Crystal & Space group & Theory & Result \\
\hline
SnP$_{2}$S$_{6}$ & R3 & r2SCAN+rVV10 & computed minimum vertical gap between the valence and conduction bands 1.73 eV \\
PtK$_{2}$P$_{2}$ & Cmcm & HSE & computed minimum vertical gap between the valence and conduction bands 1.37 eV \\
Ta$_{2}$SrO$_{2}$Cl$_{8}$ & P4/nnc & HSE & computed minimum vertical gap between the valence and conduction bands 4.09 eV; computed band gap including spin-orbit coupling 3.92 eV \\
ZnPb$_{4}$Te$_{5}$ & P3m1 & HSE & computed minimum vertical gap between the valence and conduction bands 1.29 eV \\